We ran DFT (r2SCAN) on interstitial O in amorphous Ga2O3 (at a site where it rests at charge 0 as a peroxide ion, with O bonded to Ga at 1.93 Å, Ga at 2.05 Å, and O bonded to Ga at 1.85 Å, Ga at 2.02 Å, Fermi level at the conduction band minimum, against ½O2) (remark: a learned potential made the glass; not checked against measurements, and a related check on crystals missed; one site in one model) and found that its defect formation energy, q = 0 is 1.09 eV and its defect formation energy, q = -2 is -2.07 eV. When near-interfacial V_O in an amorphous HfO2/InGaZn4O7 bilayer, both layers amorphous (1.8 Å into the amorphous HfO2 from interface 2, at a site bonded to 3 Hf, Fermi level at the VBM of amorphous InGaZn4O7, against O2 molecules) is calculated with DFT (r2SCAN) (remark: one site in one model; the defect moves or rebonds away from this site; a lower structure may be missing; not checked against measurements), the formation energy (q = +2) is -0.78 eV. When SiHF2 adsorbed at the Ru/Si-terminated (110) face of CsCl-type RuSi is calculated with optB88-vdW//rev-vdW-DF2 (remark: the same calculation in rev-vdW-DF2 missed its lab check), the formation energy taking HF(g), SiH4(g) and H2(g) as reference states is -3.82 eV. When SiH3SiH2 adsorbed on Si-terminated tetragonal MoSi2(112) precovered with 4.0 N(CH3)2 per nm² (1.24 nm² cell) is calculated with rev-vdW-DF2 (remark: this method missed its lab check on clean surfaces), the formation energy w.r.t. SiH4(g) + H2(g) is -0.29 eV and the shift in adsorption energy vs. the clean surface (positive if weaker) is 0.62 eV. We ran optB88-vdW//rev-vdW-DF2 on P2 adsorbed on Ni/Si-terminated NiSi(111) (remark: the same calculation in rev-vdW-DF2 missed its lab check) and found that its formation energy w.r.t. PH3(g) + H2(g) is -1.69 eV. We ran rev-vdW-DF2 on O* on Ir(111) with 2.9 pre-adsorbed PF3* per nm² (1.03 nm² cell) (remark: this method missed its lab check on clean surfaces) and found that its formation energy w.r.t. H2O(g) + H2(g) is 0.52 eV and its shift in adsorption energy vs. the clean surface (positive if weaker) is 0.08 eV. We ran optB88-vdW//rev-vdW-DF2 on a SiFI2 surface species on C54-TiSi2(131) with Si and Ti in the outermost layer (axis lengths a < b < c) (remark: the same calculation in rev-vdW-DF2 missed its lab check) and found that its formation energy referenced to gas-phase HF, SiH4, HI and H2 is -5.20 eV. We ran DFT (r2SCAN) on F interstitial in amorphous In-Ga-Zn-O (In:Ga:Zn = 10:1:1) (at a site where it rests at charge -1 as a fluoride ion, with F bonded to In at 2.07 Å, In at 2.21 Å, Fermi level at the conduction band minimum, against ½F2) (remark: a learned potential made the glass; not checked against measurements; one site in one model) and found that its defect formation energy, q = -1 is -2.97 eV. We ran rev-vdW-DF2 on SiCl2OCH(CH3)2 adsorbed on Ti5Si3(0001) exposing both Si and Ti atoms (remark: this method missed its lab check; the program warned about an electronic state) and found that its formation energy, gas references CH4, H2O, SiH4, HCl and H2 is -3.31 eV. When CH3C(CH2)CH2 adsorbed on the Mo(110) surface is calculated with RPBE//rev-vdW-DF2 (remark: the same calculation in rev-vdW-DF2 missed its lab check), the formation energy w.r.t. CH4(g) + H2(g) is 3.14 eV. We ran optB88-vdW//rev-vdW-DF2 on CH3C(C)C(CH)CH3 adsorbed on Ru(0001) (remark: the same calculation in rev-vdW-DF2 missed its lab check) and found that its formation energy w.r.t. CH4(g) + H2(g) is 3.98 eV. When RhCl(PF3) on Rh(111) with 2.0 preadsorbed CN per nm² (1.01 nm² cell) is calculated with optB88-vdW//rev-vdW-DF2 (remark: the same calculation in rev-vdW-DF2 missed its lab check on clean surfaces), the ΔE_form, energy zero set by solid Rh and HCl, HF, PH3 and H2 gases is -4.06 eV and the shift in adsorption energy vs. the clean surface (positive if weaker) is -0.63 eV. When TaH2Cp adsorbed on Si-terminated TaSi2(10-12) is calculated with r2SCAN+rVV10//rev-vdW-DF2 (remark: the same calculation in rev-vdW-DF2 missed its lab check; the surface itself rearranges), the reaction energy of formation from solid tantalum, gaseous CH4 and gaseous H2 is 3.32 eV. When the nitrogen-on-oxygen substitutional defect in amorphous indium-gallium-zinc oxide (In:Ga:Zn molar ratio of 2:1:2) (at an O site originally bonded to Ga at 1.78 Å, Ga at 1.91 Å, In at 2.15 Å, Fermi level at the conduction band minimum, against ½N2 and ½O2) is calculated with DFT (r2SCAN) (remark: a learned potential made the glass; not checked against measurements, and a related check on crystals missed; one site in one model), the defect formation energy, q = +1 is 5.23 eV and the defect formation energy, q = -1 is 4.70 eV. When SiCl adsorbed at the (011) face of PtSi with Si termination (axis convention b < a < c) is calculated with rev-vdW-DF2 (remark: this method missed its lab check; some starts fell apart, so it may be short-lived), the formation energy taking SiH4(g), HCl(g) and H2(g) as reference states is -1.25 eV. When (N2)_i in amorphous In–Ga–Zn–O (In:Ga:Zn = 2:2:1) (at a site beside a void where it rests at charge 0 as an N2 molecule, with N bonded to no metal, and N bonded to no metal, Fermi level at the conduction band minimum, against N2 gas) is calculated with hybrid DFT (HSE06) (remark: a learned potential made the glass; not checked against measurements; without dispersion; one site in one model), the defect formation energy, q = 0 is 0.34 eV. When self-trapped holes (a peroxide at charge +2) in amorphous In-Zn oxide (In:Zn = 2:1) (on atoms within a few Å of an O site at the top of the valence band, originally bonded to Zn at 1.89 Å, In at 2.05 Å, Zn at 2.10 Å, In at 2.19 Å, Fermi level at the conduction band minimum, against the perfect film) is calculated with hybrid DFT (HSE06) (remark: a learned potential made the glass; not checked against measurements, and a related check on crystals missed; one site in one model; includes a lasting rearrangement of the glass), the defect formation energy, q = +2 is 2.42 eV. We ran optB88-vdW//rev-vdW-DF2 on atomic H adsorbed on Al/Ni-terminated NiAl(110) precovered with 12.8 Al per nm² (0.94 nm² cell) (remark: the same calculation in rev-vdW-DF2 missed its lab check on clean surfaces) and found that its formation energy w.r.t. H2 gas is -0.11 eV and its shift in adsorption energy vs. the clean surface (positive if weaker) is 0.14 eV. We ran rev-vdW-DF2 on CHNCHC adsorbed on Co/Si-terminated CoSi(100) (remark: this method missed its lab check) and found that its formation energy taking CH4(g), NH3(g) and H2(g) as reference states is 4.42 eV. We ran HSE06 (relaxed in HSE06) on F interstitial in amorphous In-Ga-Zn-O (In:Ga:Zn = 5:1:3) (at a site where it rests at charge -1 as a fluoride ion, with F bonded to In at 2.14 Å, Zn at 2.21 Å, Fermi level at the conduction band minimum, against ½F2) (remark: a learned potential made the glass; not checked against measurements; one site in one model) and found that its defect formation energy, q = -1 is -2.80 eV. We ran r2SCAN+rVV10//rev-vdW-DF2 on cyclo[C(CH3)CH2CH2CHCH] adsorbed on Al/Sc-terminated Al3Sc(111) (remark: the same calculation in rev-vdW-DF2 missed its lab check) and found that its formation energy w.r.t. CH4(g) + H2(g) is 5.61 eV. We ran DFT (r2SCAN) on O interstitial in amorphous In-Ga-Zn-O (In:Ga:Zn = 3:1:1) (at a site where it rests at charge 0 as a peroxide ion, with O bonded to Ga at 1.97 Å, In at 2.19 Å, and O bonded to Zn at 2.01 Å, In at 2.20 Å, Fermi level at the conduction band minimum, against ½O2) (remark: a learned potential made the glass; not checked against measurements, and a related check on crystals missed; one site in one model) and found that its defect formation energy, q = 0 is 0.77 eV and its defect formation energy, q = -2 is 0.10 eV. We ran DD-PBE0 on O interstitial in amorphous In-Ga-Zn-O (In:Ga:Zn = 2:3:1) (at a site where it rests at charge 0 as a peroxide ion, with O bonded to Ga at 1.93 Å, Ga at 1.96 Å, and O bonded to Ga at 2.00 Å, Ga at 2.07 Å, Fermi level at the conduction band minimum, against ½O2) (remark: a learned potential made the glass; not checked against measurements, and a related check on crystals missed; one site in one model) and found that its defect formation energy, q = 0 is 1.02 eV. When one added water molecule (whole or as two hydroxyls) in amorphous In-Ga oxide (In:Ga = 1:5) (at a site beside a void where it rests at charge 0 as two hydroxyls, with O bonded to Ga at 1.96 Å, Ga at 2.25 Å, In at 2.31 Å, and O bonded to Ga at 1.91 Å, Ga at 1.96 Å, Fermi level at the conduction band minimum, against water vapour) is calculated with HISS (remark: a learned potential made the glass; not checked against measurements, and a related check on crystals missed; without dispersion; one site in one model), the defect formation energy, q = 0 is -0.37 eV.